Relaxed structures from a DFT study of Ti on C's site at the 90° Shockley partial in C (Fd-3m)

They can include metastable forms and reference structures, such as a clean host or a free molecule. Learned potentials proposed many of the starting structures, and made any amorphous part.

The defect in the dipole's cell (C575Ti), relaxed in r2SCAN:
576
Lattice="12.3639 -12.4029 0.0097 13.8274 12.4029 -0.0127 0 0 10.0687" pbc="T T T"
C 12.941 -10.571 0.008
C 14.347 -10.038 0.014
C 9.925 -8.519 0.008
C 14.283 -8.493 0.011
C 11.373 -7.989 0.01
C 15.705 -7.961 0.008
C 6.912 -6.425 0.006
C 11.348 -6.433 0.009
C 15.69 -6.436 0.007
C 8.404 -5.907 0.005
C 12.804 -5.923 0.009
C 12.821 -4.378 0.009
C 17.144 -4.414 0.007
C 14.284 -3.875 0.007
C 18.591 -3.931 0.018
C 5.4 -3.841 0.006
C 9.902 -3.834 0.007
C 18.623 -2.405 0.027
C 9.961 -2.283 0.009
C 14.35 -2.332 0.006
C 2.362 -1.815 0.014
C 11.478 -1.787 0.008
C 15.817 -1.842 -0.001
C 2.2 -0.248 0.03
C 11.627 -0.243 0.019
C 0.715 0.261 0.01
C 4.982 0.318 0.046
C 13.111 0.259 0.005
C 13.248 1.805 0.008
C 4.837 1.893 0.006
C 8.998 1.93 0.019
C 14.734 2.311 0.005
C 10.43 2.377 0.008
C 19.249 3.814 0.041
C 10.486 3.902 0.006
C 14.811 3.857 0.006
C 11.932 4.395 0.004
C 16.296 4.363 0.008
C 20.765 4.413 0.021
C 7.639 5.946 -0.002
C 11.955 5.926 0.003
C 16.316 5.921 0.005
C 9.08 6.435 0.011
C 13.4 6.438 0.001
C 17.786 6.445 0.008
C 9.075 7.943 0.023
C 13.384 7.979 -0.002
C 17.767 8.012 0.001
C 10.502 8.459 -0.005
C 14.822 8.503 -0.002
C 14.76 10.049 -0.005
C 20.069 -1.943 0.112
C 19.166 2.189 0.053
C 8.776 0.448 0.175
C 20.384 -0.461 0.408
C 7.274 0.459 0.844
Ti 21.27 2.291 0.929
C 21.9 -0.441 1.075
C 6.948 1.945 1.139
C 7.663 -3.806 1.237
C 7.675 -2.228 1.206
C 18.041 -0.379 1.24
C 15.283 0.236 1.245
C 24.749 0.235 1.237
C 8.328 2.476 1.25
C 5.484 4.458 1.231
C 12.595 10.025 1.248
C 13.861 12.133 1.249
C 10.779 -10.594 1.259
C 12.193 -10.055 1.268
C 12.115 -8.505 1.269
C 16.428 -8.47 1.261
C 9.177 -7.962 1.281
C 13.549 -7.982 1.269
C 9.163 -6.406 1.269
C 13.528 -6.44 1.268
C 17.843 -6.441 1.255
C 19.285 -5.958 1.265
C 6.173 -5.918 1.28
C 10.62 -5.9 1.27
C 14.971 -5.928 1.266
C 19.29 -4.46 1.277
C 10.629 -4.35 1.269
C 14.989 -4.396 1.266
C 6.167 -4.336 1.264
C 20.72 -3.97 1.312
C 12.108 -3.853 1.269
C 16.436 -3.903 1.265
C 20.715 -2.474 1.349
C 16.488 -2.375 1.263
C 3.13 -2.321 1.275
C 12.173 -2.31 1.27
C 17.926 -1.908 1.271
C 22.113 -1.944 1.254
C 4.59 -1.759 1.284
C 13.659 -1.808 1.265
C 9.265 -1.736 1.251
C 13.792 -0.265 1.259
C 4.438 -0.198 1.343
C 9.516 -0.188 1.313
C 2.896 0.292 1.302
C 10.973 0.283 1.285
C 11.1 1.832 1.271
C 15.432 1.781 1.261
C 2.72 1.855 1.267
C 12.562 2.329 1.268
C 16.947 2.272 1.269
C 4.106 2.403 1.259
C 17.017 3.834 1.268
C 12.634 3.871 1.265
C 8.347 3.96 1.259
C 21.529 4.103 1.319
C 18.516 4.342 1.287
C 9.785 4.425 1.263
C 14.099 4.378 1.264
C 9.8 5.936 1.268
C 14.124 5.923 1.262
C 18.528 5.931 1.271
C 11.237 6.439 1.262
C 15.584 6.44 1.262
C 11.224 7.964 1.259
C 15.565 7.994 1.259
C 12.651 8.488 1.256
C 17.02 8.528 1.26
C 14.006 10.563 1.251
C 19.596 1.54 1.393
C 19.448 0.084 1.471
C 7.372 -0.156 2.318
C 22.507 0.211 2.44
C 6.208 2.471 2.435
C 12.938 -10.569 2.528
C 14.345 -10.035 2.532
C 9.92 -8.515 2.529
C 14.282 -8.494 2.527
C 11.369 -7.99 2.528
C 15.704 -7.969 2.524
C 11.347 -6.434 2.528
C 15.688 -6.444 2.524
C 8.398 -5.9 2.531
C 12.803 -5.923 2.527
C 17.123 -5.942 2.519
C 12.821 -4.379 2.527
C 17.134 -4.434 2.524
C 8.399 -4.327 2.518
C 18.572 -3.97 2.529
C 14.283 -3.875 2.525
C 5.43 -3.81 2.529
C 9.896 -3.827 2.529
C 18.584 -2.489 2.54
C 22.824 -2.404 2.521
C 9.945 -2.272 2.533
C 14.348 -2.335 2.524
C 5.389 -2.216 2.517
C 2.353 -1.817 2.528
C 11.471 -1.783 2.534
C 15.807 -1.843 2.521
C 7.021 -1.694 2.453
C 15.926 -0.294 2.512
C 24.044 -0.297 2.473
C 2.193 -0.247 2.536
C 11.621 -0.242 2.549
C 17.373 0.169 2.488
C 0.717 0.263 2.517
C 13.115 0.26 2.534
C 22.411 1.749 2.54
C 13.25 1.805 2.527
C 4.812 1.942 2.525
C 8.966 1.879 2.518
C 14.736 2.31 2.525
C 23.82 2.322 2.508
C 10.415 2.354 2.526
C 10.477 3.891 2.523
C 14.812 3.858 2.523
C 6.204 3.966 2.472
C 11.928 4.388 2.522
C 16.296 4.364 2.526
C 7.633 4.454 2.509
C 11.952 5.922 2.52
C 16.318 5.925 2.522
C 7.639 5.953 2.52
C 9.082 6.436 2.53
C 13.399 6.437 2.519
C 17.792 6.453 2.526
C 9.078 7.941 2.544
C 13.382 7.978 2.515
C 17.776 8.029 2.519
C 10.499 8.468 2.521
C 14.819 8.502 2.515
C 14.755 10.049 2.511
C 11.852 10.544 2.501
C 6.903 -6.417 2.56
C 19.966 -1.955 2.649
C 8.823 0.319 2.555
C 17.599 1.736 2.572
C 19.157 2.204 2.617
C 19.247 3.816 2.555
C 20.753 4.423 2.556
C 5.032 0.446 2.697
C 19.622 -0.479 2.948
C 6.522 0.455 3.377
C 18.128 -0.462 3.621
C 21.942 -0.319 3.725
C 24.74 0.247 3.744
C 6.852 1.934 3.671
C 10.764 -10.584 3.776
C 12.187 -10.053 3.787
C 12.114 -8.504 3.786
C 16.427 -8.465 3.788
C 9.164 -8.003 3.789
C 13.549 -7.982 3.786
C 9.14 -6.434 3.786
C 13.527 -6.441 3.786
C 17.845 -6.44 3.775
C 19.286 -5.951 3.788
C 6.171 -5.911 3.803
C 10.61 -5.917 3.786
C 14.97 -5.93 3.784
C 19.291 -4.45 3.797
C 10.623 -4.36 3.785
C 14.988 -4.4 3.784
C 6.164 -4.335 3.791
C 20.725 -3.961 3.818
C 12.106 -3.858 3.786
C 16.433 -3.909 3.783
C 7.658 -3.805 3.776
C 16.482 -2.386 3.783
C 3.12 -2.329 3.782
C 12.174 -2.314 3.787
C 7.667 -2.224 3.755
C 17.914 -1.942 3.773
C 22.088 -1.894 3.772
C 4.557 -1.759 3.78
C 13.66 -1.809 3.784
C 9.225 -1.736 3.812
C 13.794 -0.264 3.788
C 4.289 -0.191 3.84
C 15.275 0.237 3.777
C 2.845 0.287 3.804
C 10.923 0.29 3.821
C 11.09 1.832 3.79
C 15.421 1.786 3.793
C 2.715 1.859 3.784
C 12.56 2.327 3.785
C 16.922 2.282 3.799
C 21.587 2.296 3.774
C 4.105 2.419 3.785
C 8.292 2.395 3.76
C 17.013 3.84 3.79
C 8.33 3.923 3.768
C 12.633 3.87 3.782
C 21.526 3.863 3.787
C 18.517 4.348 3.8
C 9.776 4.408 3.779
C 14.099 4.377 3.782
C 5.487 4.454 3.752
C 9.794 5.926 3.784
C 14.123 5.922 3.779
C 18.526 5.933 3.79
C 11.235 6.433 3.777
C 15.583 6.439 3.78
C 11.224 7.959 3.774
C 15.563 7.991 3.775
C 12.649 8.49 3.771
C 17.015 8.524 3.776
C 12.592 10.034 3.764
C 14.006 10.566 3.766
C 13.863 12.136 3.755
C 20.713 -2.457 3.85
C 9.37 -0.192 3.86
C 20.111 1.717 3.858
C 20.486 0.175 3.976
C 6.43 -0.175 4.831
C 12.935 -10.568 5.046
C 14.345 -10.037 5.049
C 9.915 -8.521 5.045
C 14.283 -8.492 5.045
C 11.367 -7.991 5.045
C 15.705 -7.961 5.043
C 11.343 -6.438 5.045
C 15.691 -6.436 5.042
C 8.395 -5.921 5.043
C 12.801 -5.924 5.044
C 17.131 -5.93 5.037
C 12.82 -4.379 5.044
C 17.146 -4.412 5.042
C 8.401 -4.344 5.032
C 14.285 -3.874 5.043
C 5.399 -3.839 5.045
C 9.898 -3.839 5.043
C 22.824 -2.422 5.027
C 5.341 -2.287 5.032
C 9.96 -2.285 5.045
C 14.352 -2.331 5.042
C 2.361 -1.814 5.049
C 11.476 -1.789 5.044
C 15.822 -1.838 5.036
C 6.797 -1.72 4.965
C 15.986 -0.295 5.008
C 24.087 -0.287 5.002
C 17.54 0.186 4.969
C 22.636 0.192 4.967
C 0.712 0.264 5.044
C 13.11 0.259 5.042
C 17.682 1.735 5.02
C 13.246 1.805 5.046
C 22.366 1.765 5.032
C 4.839 1.893 5.04
C 14.731 2.311 5.045
C 23.814 2.331 5.028
C 10.429 2.377 5.043
C 6.211 2.451 4.967
C 10.485 3.902 5.04
C 14.811 3.857 5.043
C 6.2 3.956 5.001
C 7.633 4.444 5.024
C 11.932 4.395 5.039
C 16.297 4.364 5.045
C 20.757 4.355 5.046
C 7.639 5.946 5.032
C 11.955 5.926 5.037
C 16.316 5.921 5.042
C 9.08 6.436 5.045
C 13.4 6.439 5.036
C 17.786 6.444 5.044
C 13.383 7.981 5.032
C 17.767 8.012 5.037
C 10.501 8.461 5.028
C 14.821 8.505 5.033
C 14.757 10.052 5.03
C 11.854 10.542 5.017
C 6.918 -6.454 5.055
C 18.593 -3.929 5.054
C 18.628 -2.401 5.063
C 20.071 -1.937 5.147
C 2.199 -0.247 5.064
C 11.626 -0.244 5.054
C 4.983 0.319 5.08
C 8.998 1.93 5.053
C 19.252 2.226 5.075
C 19.265 3.813 5.056
C 9.076 7.944 5.057
C 8.776 0.449 5.21
C 20.4 -0.458 5.437
C 7.274 0.46 5.878
C 21.898 -0.449 6.11
C 7.674 -2.229 6.24
C 6.948 1.945 6.174
C 10.759 -10.587 6.291
C 12.187 -10.052 6.299
C 12.115 -8.504 6.301
C 16.43 -8.469 6.295
C 9.153 -8.025 6.305
C 13.55 -7.981 6.302
C 9.131 -6.447 6.302
C 13.528 -6.439 6.302
C 17.844 -6.44 6.289
C 19.286 -5.958 6.3
C 6.18 -5.936 6.311
C 10.606 -5.924 6.304
C 14.973 -5.925 6.3
C 19.291 -4.459 6.311
C 10.619 -4.363 6.303
C 14.993 -4.392 6.3
C 6.169 -4.342 6.299
C 20.721 -3.97 6.346
C 12.104 -3.86 6.303
C 16.444 -3.896 6.3
C 7.663 -3.81 6.272
C 16.502 -2.359 6.298
C 3.131 -2.321 6.309
C 12.17 -2.313 6.304
C 17.952 -1.885 6.305
C 22.116 -1.947 6.286
C 4.59 -1.757 6.318
C 13.659 -1.809 6.3
C 9.263 -1.738 6.286
C 13.794 -0.265 6.294
C 18.093 -0.325 6.27
C 9.515 -0.188 6.348
C 15.29 0.238 6.279
C 24.744 0.243 6.27
C 2.898 0.293 6.335
C 10.971 0.283 6.32
C 11.099 1.832 6.306
C 15.44 1.781 6.294
C 2.724 1.856 6.299
C 21.543 2.219 6.294
C 12.56 2.329 6.303
C 16.971 2.272 6.297
C 4.108 2.404 6.291
C 8.328 2.476 6.284
C 17.029 3.832 6.301
C 21.497 3.819 6.3
C 12.634 3.871 6.299
C 8.348 3.96 6.293
C 18.528 4.336 6.316
C 9.785 4.425 6.298
C 14.1 4.379 6.299
C 5.485 4.459 6.265
C 9.8 5.935 6.302
C 14.124 5.923 6.296
C 18.533 5.923 6.305
C 11.237 6.439 6.295
C 15.584 6.44 6.297
C 11.225 7.964 6.292
C 15.565 7.994 6.293
C 12.649 8.49 6.288
C 17.02 8.528 6.295
C 12.591 10.031 6.28
C 14.003 10.565 6.284
C 13.859 12.136 6.281
C 20.717 -2.474 6.381
C 4.439 -0.197 6.377
C 19.9 1.692 6.373
C 19.549 0.152 6.501
C 7.371 -0.156 7.352
C 8.397 -4.335 7.548
C 7.021 -1.694 7.487
C 15.94 -0.289 7.54
C 24.046 -0.299 7.504
C 17.399 0.182 7.512
C 22.494 0.185 7.459
C 0.722 0.262 7.547
C 22.352 1.751 7.508
C 23.822 2.318 7.531
C 6.209 2.471 7.47
C 6.205 3.966 7.507
C 7.634 4.454 7.544
C 13.383 7.977 7.548
C 14.82 8.502 7.548
C 14.756 10.048 7.544
C 11.853 10.54 7.535
C 12.949 -10.568 7.553
C 14.352 -10.035 7.56
C 9.917 -8.528 7.557
C 14.285 -8.493 7.559
C 11.37 -7.994 7.559
C 15.706 -7.968 7.557
C 6.921 -6.46 7.569
C 11.343 -6.44 7.56
C 15.69 -6.442 7.557
C 8.395 -5.921 7.558
C 12.802 -5.925 7.56
C 17.125 -5.94 7.552
C 12.82 -4.38 7.56
C 17.137 -4.43 7.558
C 18.575 -3.966 7.562
C 14.285 -3.874 7.558
C 5.432 -3.812 7.56
C 9.893 -3.833 7.562
C 18.592 -2.482 7.571
C 22.826 -2.414 7.552
C 9.944 -2.275 7.566
C 14.351 -2.333 7.556
C 5.39 -2.216 7.55
C 2.354 -1.817 7.561
C 11.47 -1.785 7.568
C 15.815 -1.837 7.553
C 2.195 -0.247 7.567
C 11.62 -0.243 7.582
C 8.823 0.319 7.589
C 13.115 0.26 7.566
C 17.648 1.732 7.578
C 13.251 1.805 7.559
C 4.814 1.943 7.559
C 8.966 1.879 7.552
C 19.25 2.228 7.623
C 14.739 2.309 7.555
C 10.414 2.354 7.56
C 19.265 3.809 7.598
C 10.477 3.891 7.557
C 14.815 3.857 7.556
C 20.76 4.346 7.569
C 11.928 4.388 7.556
C 16.302 4.362 7.558
C 11.952 5.922 7.554
C 16.32 5.924 7.555
C 7.639 5.952 7.554
C 9.082 6.435 7.564
C 13.399 6.436 7.552
C 17.795 6.448 7.559
C 9.078 7.939 7.577
C 17.778 8.027 7.552
C 10.501 8.463 7.554
C 19.973 -1.953 7.679
C 5.033 0.446 7.731
C 19.646 -0.468 7.975
C 6.522 0.455 8.411
C 18.135 -0.457 8.65
C 6.851 1.934 8.705
C 10.81 -10.588 8.788
C 12.212 -10.054 8.8
C 12.12 -8.505 8.815
C 16.427 -8.465 8.822
C 9.174 -8.006 8.822
C 13.552 -7.981 8.818
C 9.143 -6.436 8.818
C 13.529 -6.44 8.818
C 17.845 -6.441 8.809
C 19.285 -5.952 8.822
C 6.175 -5.922 8.82
C 10.612 -5.918 8.818
C 14.971 -5.929 8.817
C 19.29 -4.451 8.83
C 10.624 -4.361 8.818
C 14.989 -4.398 8.817
C 6.167 -4.34 8.813
C 12.106 -3.858 8.818
C 16.435 -3.907 8.815
C 7.659 -3.807 8.805
C 16.485 -2.384 8.815
C 3.121 -2.33 8.815
C 12.174 -2.314 8.82
C 7.667 -2.225 8.787
C 17.919 -1.939 8.803
C 22.089 -1.912 8.801
C 4.558 -1.76 8.813
C 13.661 -1.809 8.816
C 9.225 -1.737 8.845
C 21.951 -0.355 8.75
C 13.796 -0.264 8.818
C 15.278 0.237 8.804
C 24.76 0.236 8.773
C 2.846 0.286 8.838
C 11.091 1.832 8.824
C 15.427 1.784 8.813
C 2.717 1.858 8.817
C 12.561 2.327 8.817
C 16.936 2.279 8.812
C 21.629 2.272 8.791
C 4.106 2.419 8.819
C 8.292 2.395 8.794
C 17.019 3.837 8.821
C 8.33 3.923 8.802
C 12.634 3.87 8.815
C 21.548 3.854 8.824
C 18.522 4.344 8.836
C 9.775 4.407 8.814
C 14.1 4.377 8.814
C 5.487 4.454 8.786
C 9.794 5.926 8.818
C 14.124 5.922 8.812
C 18.53 5.929 8.822
C 11.235 6.431 8.812
C 15.584 6.438 8.813
C 11.225 7.956 8.808
C 15.564 7.99 8.808
C 12.651 8.486 8.804
C 17.016 8.523 8.808
C 12.598 10.025 8.796
C 14.011 10.562 8.799
C 13.872 12.131 8.784
C 20.724 -3.964 8.852
C 20.712 -2.463 8.883
C 4.29 -0.191 8.874
C 9.37 -0.192 8.893
C 10.923 0.29 8.854
C 20.131 1.694 8.896
C 20.498 0.158 9.02
C 6.43 -0.176 9.865
C 22.606 1.625 9.895
C 10.066 -10.09 10.042
C 6.797 -1.721 9.998
C 15.978 -0.299 10.038
C 24.117 -0.324 10.029
C 22.69 0.136 9.959
C 17.518 0.171 10.002
C 17.645 1.725 10.042
C 6.21 2.451 10.002
C 6.2 3.955 10.035
C 11.868 10.526 10.05
C 17.13 -5.932 10.07
C 8.404 -4.337 10.063
C 22.827 -2.427 10.063
C 5.342 -2.288 10.063
C 7.632 4.444 10.058
